Calculated properties

We ran DFT-HSE06 on wurtzite GaN with Mg on 16.7% of the cation sites and Ge on 16.7% of the cation sites (stress-free, one quasi-random Ga32Mg8Ge8N48 cell, single domain) (remark: the same calculation in r2SCAN+rVV10 missed its lab check) and found that its 33 component of the piezoelectric strain tensor d is 3.3 pm/V, its 31 component of the piezoelectric strain tensor d is -1.6 pm/V, its 15 component of the piezoelectric strain tensor d is -3.2 pm/V and its effective piezoelectric coefficient d33,f of a clamped film along c is 2.44 pm/V.

When a B dopant on a Ge site adjacent to the Si vacancy in zinc-blende SiGe (an ordered alloy, charge -1, spin 1, about C3v symmetry, nucleus: B with 3 Si at 2.04 Å, part of the defect, 4.22 Å from the atom with the most spin) is calculated with DFT-HSE06 (remark: the ground state is unsure), the nuclear quadrupole coupling constant of ¹¹B is 4.05 MHz, the EFG asymmetry parameter η is 0.00 and the net spin within the atom's Voronoi cell is -0.004 electrons.

We ran DFT-r2SCAN on the recoil ejection of SiF from the surface of Si(100)-(2×1), with one Cl on each dimer atom, then modified (Cl replaced by F: 6.8 per nm²) (kick along the outward normal to the group SiF as a whole, which has 3 Si-Si bonds to the surface and whose Si lies 1.51 Å below the highest atom, 1.18 nm² cell at 0 K) (remark: Bader's method divides the host's own bonds unreliably) and found that its Bader partial charge on the recoil silicon atom before it is kicked is 0.82 e and its mean Bader charge on the bonded Si neighbors before the kick is 0.26 e.

When the band of the symmetric Si-Cl stretch of Cl bonded to Si (one mode per cell) at the reacting site after the step O-H* + Si2Cl6 → O-Si(SiCl3)Cl2* + HCl (SiCl3 = trichlorosilyl) on amorphous SiO2 with 4.1 OH per nm² (1.5 nm² cell) is calculated with r2SCAN+rVV10 (remark: not checked against measurements; one small patch, and a learned potential made the glass; the product may have lower forms; less sure, as it couples to atoms that were held), the infrared intensity I$_{⊥}$ (per cell, field perpendicular to the surface plane) is 25 km/mol.

When an O atom (bonded to 2 In and 1 Ga; to 3 In and 1 Ga without the defect; 3.40 Å from the defect) at an O vacancy (charge +2; the missing O was bonded to 1 In, 2 Ga and 1 Zn; nearest metals Ga at 1.9 Å, Ga at 2.0 Å, Zn at 2.1 Å, In at 2.5 Å and Zn at 3.7 Å) in amorphous InGaZnO4 of low density (5.24 g/cm³) is calculated with HSE06 on r2SCAN geometries (remark: such values missed their lab check; a learned potential made the glass; includes a lasting rearrangement of the glass), the ¹⁷O quadrupolar coupling constant C_Q is 5.32 MHz.

We ran r2SCAN+rVV10 on Ce-substituted Pca2₁ Hf$_{0.5}$Zr$_{0.5}$O$_{2}$, 18.8% of cation sites (zero stress, single Hf$_{13}$Zr$_{13}$Ce$_{6}$O$_{64}$ SQS, single domain, axis 1 ∥ long axis, axis 3 ∥ P (fluorite reference)) (remark: not checked against measurements) and found that its piezoelectric stress constant e33 is -1.54 C/m2, its piezoelectric stress constant e31 is -1.15 C/m2, its piezoelectric stress constant e32 is -1.50 C/m2, its piezoelectric stress constant e15 is -0.11 C/m2 and its piezoelectric stress constant e24 is 0.70 C/m2.

We ran DFT-PBEsol on the step along [011] on the Al-ended (100) surface of NiAl [Pm$\bar{3}$m, No. 221] (unreconstructed, one layer high, from the vicinal (6 -1 1) surface with terraces 12.2 Å wide, third lowest-energy edge termination in PBEsol at midway chemical potentials, whose least coordinated atom is Al with 4 neighbours, with 1 more Al atom per period than the crystal and its terraces would have, for the Al atom with 4 neighbours within 2.98 Å) and found that its displacement u$_{⊥}$ from the bulk lattice site (normal to the vicinal plane, positive outwards) is -0.22 Å and its mean bond strain with respect to the bulk crystal is -3.7 %.

We ran optB88-vdW//rev-vdW-DF2 on the reaction Rh(C2H4)2(Cp)* → Rh(C2H4)(Cp)* + C2H4* on Rh(111) precovered with 5.7 NH per nm² (1.57 nm² cell) (remark: the same calculation in rev-vdW-DF2 missed its lab check on clean surfaces' barriers) and found that its intrinsic activation energy of the surface step, from the adsorbed reactant is 1.52 eV and its E$_{TS}$ relative to the gas-phase reactant is 0.48 eV.